monoclinic C₂H₂N₆O₄ in No. 14, at 2 GPa | rVV10 (remark: without LO-TO splitting) | highest phonon wavenumber at q = 0 (without LO–TO splitting): 3114 cm⁻¹